DFT results

r²SCAN predicts that Ti2VPd9 (P4/mmm) has a plasma frequency of 2.82 eV, an rms band velocity at the Fermi level of 4.09 ×10⁵ m/s, a product of resistivity and mean free path of 31.0 ×10⁻¹⁶ Ω m², a minimum plasma frequency of 2.15 eV, a ħω_p (max) of 3.10 eV and a resistivity–mean free path product along the best axis of 24.5 ×10⁻¹⁶ Ω m².
HSE06 predicts that cobaltaustinite (CaCoAsO5H) has a calculated E_g^dir of 4.03 eV.